1. Ga3AlSb4 in P-43m, gap: own, wavelength: 589, thickness: 500: r2SCAN+rVV10 with independent particles and r2SCAN+rVV10's gap spread of the onset of absorption between polarisations 0.00 eV, absorption coefficient at 589 nm 37.90 per μm, limiting solar efficiency of a film 500 nm thick 20.8 %, electronic permittivity by independent particles 13.88
2. (10-14)-oriented Sc2AsSe surface in R-3m: r²SCAN surface energy 0.6 J/m2
3. (10-17)-oriented Th2CN surface in R-3m: r²SCAN surface energy 1.2 J/m2
4. PaTaO5 in Pbcm: HSE06 computed band gap 4.2 eV
5. Ca2V3O8 in C2/m: r2SCAN+U with the gap of HSE06, with independent particles film's extinction coefficient k at 365 nm 0.33, film's refractive index n at 365 nm 2.20
6. Ga7BN8 in Cm: DD-RSH-CAM with spin-orbit coupling computed band gap 3.8 eV
7. BiInTe in Pnma: r²SCAN lattice thermal conductivity in its best direction at 300 K by the Boltzmann equation in r2SCAN 4.40 W/(m K)
8. Cu2BeSiTe4 in I-42m: r²SCAN shear modulus 32 GPa, Young's modulus 80 GPa